DFT results

1. O-terminated TiN(111) (1 ML of O on the sites of the next N layer, with H on one third of the O atoms), C atom (bonded to 3 H and Ga; one of 3 alike) of intact adsorbed GaMe3, coverage 1.08 per nm²: r²SCAN ΔSCF on r²SCAN+rVV10 geometries (remark: not checked against measurements; an idealized termination) initial-state part of the C 1s shift (relative to C bonded to 3 H and Ga in gaseous GaMe3, after adding the adsorbate-free surface's work function) -0.61 eV
2. bare Ru(0001), C atom (in C9H15Pt; bonded to 3 H and Pt; one of 3 alike) of the adsorbed product of the step Pt(MeCp)Me3 → C9H15Pt* + H* (Pt(MeCp)Me3 dissociates at a C-H bond of the ring's methyl), coverage 0.99 per nm²: r²SCAN ΔSCF on r²SCAN+rVV10 geometries (remark: not checked against measurements; the product may have lower forms) initial-state part of the C 1s shift (relative to C bonded to 3 H and Pt in gaseous Pt(MeCp)Me3, after adding the adsorbate-free surface's work function) 2.21 eV
3. bare Si(100) in the p(2×2) buckled-dimer reconstruction, C atom (bonded to H and 2 C; one of 3 alike) of intact adsorbed aniline, coverage 0.85 per nm²: r²SCAN ΔSCF on r²SCAN+rVV10 geometries (remark: not checked against measurements) initial-state part of the C 1s shift (relative to C bonded to H and 2 C in gaseous aniline, 1.39 and 1.39 Å from its heavy neighbours) 1.39 eV